First-principles data

Sn2SeS3 (Cm) by r²SCAN+rVV10 => isochoric specific heat at 298 K 0.334 J/(g K)
SrCO3 (P21/m) by DFT (r2SCAN) => isochoric specific heat at 298 K 0.553 J/(g K)
Mg2CdSeS2 (Cmc21) by r²SCAN+rVV10 => isochoric specific heat at 298 K 0.445 J/(g K)
Ba₆Te₃SeS₂ (C2/m, #12) by r²SCAN+rVV10 => isochoric specific heat at 298 K 0.217 J/(g K)
ZnS2O6·6H2O (P-1) by r²SCAN+rVV10 => isochoric specific heat at 298 K 1.09 J/(g K)
K₃BAs₂ (C2/c, #15) by r²SCAN+rVV10 => isochoric specific heat at 298 K 0.489 J/(g K)
Y₂GeSe₄ (Fd3̄m, #227) by r²SCAN+rVV10 => isochoric specific heat at 298 K 0.297 J/(g K)
scheelite-type SrMoO4 (I41/a) by DFT (r2SCAN) => isochoric specific heat at 298 K 0.460 J/(g K)
Na₃Ca₃GaP₄ (P6₃mc, #186) by DFT (r2SCAN) => isochoric specific heat at 298 K 0.665 J/(g K)
NiGaCr4S8 (F-43m) by DFT (r2SCAN) => isochoric specific heat at 298 K 0.514 J/(g K)
Ho3GaO6 (Cmc21) by DFT (r2SCAN) => isochoric specific heat at 298 K 0.298 J/(g K)
K₂Cr₂O₇ (C2/c, #15) by DFT (r2SCAN) => isochoric specific heat at 298 K 0.697 J/(g K)
Mn2VF6 (P42/mnm) by r²SCAN+U => isochoric specific heat at 298 K 0.707 J/(g K)
Bi₃InS₆ (Cmc2₁, #36) by r²SCAN+rVV10 => isochoric specific heat at 298 K 0.251 J/(g K)
CaBi₂HfO₆ (R3, #146) by DFT (r2SCAN) => isochoric specific heat at 298 K 0.283 J/(g K)
BaAl4Se7 (Pc) by r²SCAN+rVV10 => isochoric specific heat at 298 K 0.340 J/(g K)